0.25 ML O(fcc)/Ir(111)-(2×2), Al atom (in C3H9AlN; bonded to N, and to O and 2 Ir of the surface) of reacted AlH3(NMe3) (split into C3H11AlN (on Ir and O) and H (on Ir)), coverage 0.98 × 10¹⁴ cm⁻² by r2SCAN+rVV10 (remark: other products may be lower) => Al–N bond length 1.99 Å, r(Al_ads–O_surf) 1.71 Å, r(Al_ads–Ir_surf) 2.47 Å, Δz above the uppermost heavy atom of the adsorbate-free surface 0.8 Å